amorphous indium gallium zinc oxide with an atomic ratio of In:Ga:Zn = 3:1:2, O atom (of a hydroxyl; neighbours Ga at 1.94 Å (which has 4 O), Zn at 2.25 Å (4 O), In at 2.27 Å (5 O); H at 0.974 Å; 0.97 Å from the defect) at interstitial H (charge -1; as a hydroxyl; nearest metals Ga at 2.5 Å, In at 2.8 Å, Zn at 2.8 Å, Zn at 3.2 Å and Ga at 3.3 Å) by r2SCAN (remark: not checked against measurements; a learned potential made the glass; it may ionize in a larger cell; metals trap two of the electrons, and in HSE06 such forms are almost never as stable as charge +1; without the cell's charged background, about 0.2 eV higher per unit of positive charge; with the core hole its sign may differ) -> initial-state ΔBE(O 1s) vs. the O mean in the defect-free film 1.83 eV, initial-state chemical shift of the O 1s XPS binding energy from the same atom's defect-free value 1.60 eV
Cl_O in amorphous In-Ga-Zn-O (In:Ga:Zn = 10:1:1), charge +1, as a chloride ion, with Cl bonded to In at 2.52 Å, In at 2.59 Å, In at 2.61 Å, In at 2.96 Å by r2SCAN (remark: a learned potential made the glass) -> highest harmonic LVM wavenumber of the defect in a rigid host 302 cm-1, QTAIM charge of that Cl atom -0.65 e
Ge vacancy near the interface of SiO2 on relaxed Si0.75Ge0.25(001), at a depth of 7.9 Å in the Si0.75Ge0.25 from interface 1, with 1 Ge + 3 Si as nearest neighbors by HSE06 (remark: one site in one model; one charge is only metastable; this method missed its lab check) -> E(+2/+1) − E_V, with E_V of Si0.75Ge0.25 -0.32 eV, energy from the +2/+1 defect transition level up to the Si0.75Ge0.25 CBM 1.33 eV, ε(+2/+1) − E_VBM, a-SiO2 3.84 eV, trap level (+2/+1) below E_C of a-SiO2 3.63 eV
a-SiO2 with surface OH (rearranged structure) after OH → Cl exchange at 2.8 sites/nm², reaction OH(surface) + HCl(g) → Cl(surface) + H2O(g), cell area 1.45 nm² by HSE06//r2SCAN+rVV10 (remark: not checked against measurements; a rebuilt layer, which a real surface needn't reach; one patch of a glass that a learned potential made) -> integral reaction energy at this coverage, averaged from zero coverage 0.20 eV, interval-averaged reaction energy (coverage from 1.4/nm² to the current coverage) 0.23 eV
a-InGaZnO4, O atom (bonded to 2 In, 1 Ga and 1 Zn at 1.89 to 2.20 Å), defect-free quenched configuration #4 by LAK on r2SCAN geometries (remark: such values missed their lab check; a learned potential made the glass) -> oxygen-17 quadrupolar coupling C_Q 2.11 MHz
gaseous Cu(CO)2⁻, triplet, anion of: dicarbonylcopper by ωB97X-D3(BJ) -> center–ligand internuclear distance R(Cu–C) 1.798 Å, angle subtended at Cu by two C atoms 180 deg
B2H6 adsorbed on Si0.5Ge0.5(100)-(2×1), with one H on each dimer atom, coverage 0.82 per nm², intact by rev-vdW-DF2//r2SCAN+rVV10 (remark: not checked against measurements; one random arrangement of the alloy) -> adsorption energy (negative if bound) -0.21 eV
the gas-phase dissociation MoO(Me-amd) → MoO + Me-amd, Me-amd: N,N'-dimethylacetamidinato by r2SCAN-D4//ωB97X-D3(BJ) (remark: not checked against measurements) -> dissociation energy at 0 K 4.39 eV
amorphous HfO2 with 6.7 OH per nm², C atom (in C5H9O2; bonded to 2 O and C) of reacted tBuCOOH (split into C5H9O2 (on Hf) and H (on O)), coverage 0.84 per nm² by HSE06 ΔSCF on r2SCAN+rVV10 geometries (remark: its lab check passed, but had no case like this; one small patch, and a learned potential made the glass; other products may be lower; less sure, as electrons probably drifted into a level that the hole pulls down) -> C 1s binding energy (referenced to the vacuum level of the adsorbate-free surface, calibrated to one measured line) 293.09 eV
sinoite (Si2N2O), missing Si atom paired with the H interstitial (v_Si–H_i), charge -2, spin 1/2, about C1 symmetry, nucleus: Si with 1 O at 1.63 Å and 3 N at 1.70 to 1.75 Å, 1.7 Å from the atom with the most spin by DD-PBE0 on HSE06 geometries (remark: the isotropic part lacks core polarization) -> ²⁹Si a_iso 25.0 MHz, anisotropic part b of the silicon-29 hyperfine interaction (where A∥ = a + 2b) -2.58 MHz
corundum (Al2O3), Br_i diffusion, path: the lowest for long-range travel, charge +1 by r2SCAN (remark: a rival form or path lies close; not checked against measurements) -> pressure derivative of the migration barrier, dE_m/dP -1.0 Å^3, strain derivative of the migration barrier for biaxial strain in the (001) plane (tensile positive) 222 meV/%, min. dE_m/dε over orientations (uniaxial stress ∥ [100], tensile ε > 0) 1 meV/%, largest (most positive) strain coefficient of the migration energy among orientations, under uniaxial tension along [100] 224 meV/%
amorphous MoO3 with 4.1 OH per nm² (a model of molybdenum's native oxide), reaction O-H* + RuO4 → O-RuO3(OH)*, 1.46 nm² cell, gas at 10 Pa by transition-state theory on HSE06-D3(BJ)//r2SCAN+rVV10 (remark: r2SCAN+rVV10 missed its lab check on sticking probabilities; an upper limit; from a constrained structure, not a true saddle; one patch of a glass that a learned potential made; with estimated vibrations) -> log10 k_fwd (k_fwd in s⁻¹, adsorbed reactant) at 250 °C 2.5
TaN (P-6m2, no. 187), suspended 0.44 nm diameter [0001]-oriented nanowire, 4 atoms/cell, cell formula Ta2N2, 300 K, I ∥ wire axis by PBEsol on rescaled r2SCAN geometries (remark: not checked against measurements) -> ballistic conductance G with a rigid -0.2 eV shift of the Fermi level 1.30 G₀, ballistic conductance G with a rigid -0.1 eV shift of the Fermi level 1.86 G₀, ballistic conductance G with a rigid +0.1 eV shift of the Fermi level 1.95 G₀, ballistic conductance G with a rigid +0.2 eV shift of the Fermi level 1.56 G₀
HCO adsorbed on Ni/Si-terminated NiSi(111) by rev-vdW-DF2 -> nearest-neighbour C_ads–Si_surf distance 1.94 Å, nearest-neighbour O_ads–Si_surf distance 1.70 Å, C–H bond length in the adsorbate 1.10 Å, C–O bond length in the adsorbate 1.44 Å
tetragonal SnO2 (P42/mnm) with 2.08% of the O atoms replaced by H (1.1×10²¹ cm⁻³), neutral dopants on a regular lattice, r2SCAN cell of the dopant-free crystal, SOC off by r2SCAN (remark: the same calculation in HSE06 missed its lab check) -> increase in the optical gap ΔE_g,opt (undoped host, rigid bands, equal electron density) 1.486 eV, electron optical mass (pristine host, rigid-band model, same carrier concentration) 0.405 m0, bare plasma energy for the same number of electrons in the rigid bands of the undoped host 1.98 eV
Mo2RuB2 (Pnnm, no. 58), r2SCAN-relaxed structure, c < a < b by r2SCAN + SOC -> ballistic conductance per unit area across the (111) plane 0.687 ×10¹⁵ S/m²